Computed values

Ni at the Σ9 symmetric tilt GB in bcc W with boundary plane (114) and tilt axis [1-10] (substituting for W, 2.35 solute atoms per nm²) was studied in PBEsol with spin–orbit coupling + Landauer transport (remark: the same calculation in r2SCAN missed its lab check on pure metals' clean boundaries; the functionals differ widely on the added resistance; may not be converged), where its increase in resistance-area product over the clean boundary equals -0.070 fΩ m², its RA equals 1.53 fΩ m², its mean electron reflectivity equals 55.2 % and its ballistic Landauer conductance per unit area equals 0.3616 ×10¹⁵ S/m².
Within LAK + Landauer transport, the CsCl-type NiAl Σ3 (111)[1-10] symmetric tilt boundary with Ru replacing Al (7.04 solute atoms per nm²) (remark: the same calculation in r2SCAN missed its lab check on pure metals' clean boundaries; may not be converged) is found to have an increase in resistance-area product over the clean boundary of -0.073 fΩ m², a RA of 0.645 fΩ m², a mean electron reflectivity of 41.0 % and a ballistic Landauer conductance per unit area of 0.6359 ×10¹⁵ S/m².
Within r2SCAN + Landauer transport, Co solute at the fcc Cu Σ3 (112)[1-10] STGB (substituting for Cu, 1.6 solute atoms per nm²) (remark: this method missed its lab check on pure metals' clean boundaries; the solute hardly binds there; the solute's site lies off the boundary plane; the functionals differ widely on the added resistance; what a magnetic solute adds depends strongly on the functional; may not be converged) is found to have an increase in resistance-area product over the clean boundary of 0.029 fΩ m², a RA of 0.134 fΩ m², a mean electron reflectivity of 13.1 % and a ballistic Landauer conductance per unit area of 0.9785 ×10¹⁵ S/m².
copper at a Σ7 (321)[-111] symmetrical tilt grain boundary in face-centered cubic iridium (substituting for Ir, 3.62 solute atoms per nm²) was studied in r2SCAN + Landauer transport (remark: this method missed its lab check on pure metals' clean boundaries; may not be converged), where its increase in resistance-area product over the clean boundary equals 0.163 fΩ m², its RA equals 0.918 fΩ m², its mean electron reflectivity equals 64.8 % and its ballistic Landauer conductance per unit area equals 0.7057 ×10¹⁵ S/m².